Computed values

Task: estimate the PBEsol result for SnZnSSe [R3m].
Answer: crystal density 4.530 g/cm^3, average nearest-neighbour interatomic distance 2.479 Å, lattice parameter along the a axis 3.948 Å, unit cell dimension c 24.05 Å and average distance from the Sn site to its 4 nearest neighbors 2.863 Å

Q: What does LDA give for CaIrO3-type Ga2O3 [Cmcm] (remark: doubtful: it includes the strain energy of another functional's geometry)?
A: The energy difference ΔE with respect to the C2/m phase is 252.1 meV/atom.